{"compound": "(010) AgCdInSe₃ surface", "space_group": "Cm", "system": "10.7-Å-thick slab", "method": "PBEsol+D3(BJ)", "remark": "doubtful: it includes the strain energy of another functional's geometry", "surface energy [J/m²]": 0.60}
{"compound": "(112̄0) YSc₂S₃ surface", "space_group": "P3̄m1", "system": "3.7-Å-thick slab", "method": "PBEsol", "surface energy [J/m²]": 1.17}
{"compound": "(110) ordered FeGa₀.₂Al₀.₈ surface", "space_group": "P4/mmm", "system": "8.1-Å-thick slab", "method": "PBEsol", "surface energy [J/m²]": 2.11}
{"compound": "Y5Cu4Al", "space_group": "P4/mmm", "system": "(110) surface, 7.3 Å film", "method": "HSE06", "remark": "doubtful: it includes the strain energy of another functional's geometry", "surface energy [J/m²]": 1.18}
{"compound": "(101̄0) Hf₃PdNi₂Al₃ surface", "space_group": "P6̄2m", "system": "6.0-Å-thick slab", "method": "HSE06", "remark": "doubtful: it includes the strain energy of another functional's geometry", "surface energy [J/m²]": 2.38}
{"compound": "(100) Fe₅Ga surface", "space_group": "C2/m", "system": "10.4-Å-thick slab", "method": "MACE-MPA-0 (machine-learned potential)", "surface energy [J/m²]": 2.47}
{"compound": "(010) Y₃Ru₂Ge₄ surface", "space_group": "C2/m", "system": "8.6-Å-thick slab", "method": "r2SCAN", "surface energy [J/m²]": 1.58}
{"compound": "Lu2Te3", "space_group": "R-3", "system": "(11-20) surface, 11.0 Å film", "method": "HSE06", "surface energy [J/m²]": 0.54}
{"compound": "(110) LaNi₃Zn₂ surface", "space_group": "Cmcm", "system": "6.1-Å-thick slab", "method": "WC", "remark": "doubtful: it includes the strain energy of another functional's geometry", "surface energy [J/m²]": 1.73}
{"compound": "(101) Ti₄Pd surface", "space_group": "I4/mmm", "system": "9.1-Å-thick slab", "method": "r2SCAN", "surface energy [J/m²]": 2.03}
{"compound": "(001) WNiSi surface", "space_group": "Pnma", "system": "6.9-Å-thick slab", "method": "HSE06", "remark": "doubtful: it includes the strain energy of another functional's geometry", "surface energy [J/m²]": 2.88}
{"compound": "(101̄0) YPt₂Sn surface", "space_group": "P6₃/mmc", "system": "7.8-Å-thick slab", "method": "HISS", "remark": "doubtful: it includes the strain energy of another functional's geometry", "surface energy [J/m²]": 1.86}